DFT results

formula	symmetry	functional	σ<sub>abs</sub>/V for a small spherical nanoparticle in water at λ = 400–700 nm [μm²/μm³]	σ<sub>abs</sub>/V for a small spherical nanoparticle in water at λ = 700–1350 nm [μm²/μm³]
LaNi<sub>2</sub>Al<sub>3</sub>	Cmcm, orthorhombic	DFT-r2SCAN	16	6.0
Sc<sub>3</sub>CuGa<sub>2</sub>	P-3m1, trigonal	DFT-r2SCAN	15	4.9
PrRu₂P₂	No. 139	DFT-r2SCAN	16	7.7
Sc<sub>2</sub>HfCo	Pnma, orthorhombic	DFT-r2SCAN	14	4.4
PuRuAsH<sub>2</sub>	Cmcm, orthorhombic	DFT-r2SCAN	17	5.7
Ti<sub>3</sub>Mo<sub>2</sub>Au	P4/mmm, tetragonal	DFT-r2SCAN	12	4.3
TiRuGa	I4mm	DFT-r2SCAN	7.4	3.3
ScMg<sub>5</sub>In<sub>2</sub>	Amm2, orthorhombic	DFT-r2SCAN	13	3.5
Zr<sub>4</sub>SnTe<sub>5</sub>	C2/m, monoclinic	r2SCAN+rVV10	16	7.4
WMo2Te2Se2S2	P3m1	r2SCAN+rVV10	5.7	0.95
copper antimony diselenide	Pm, monoclinic	r2SCAN+rVV10	12	3.6
CaPt<sub>4</sub>Au<sub>8</sub>	I4/mmm, tetragonal	DFT-r2SCAN	20	5.6
Ru<sub>2</sub>Sn<sub>3</sub>	Pcca, orthorhombic	DFT-r2SCAN	9.0	2.2
Zr2NiCu3Al2	P3m1	DFT-r2SCAN	12	6.0
MgIrGa	P-6m2, hexagonal	DFT-r2SCAN	13	5.7
Sr<sub>2</sub>Mg<sub>4</sub>Sn<sub>3</sub>Bi	P-4m2, tetragonal	DFT-r2SCAN	9.4	7.6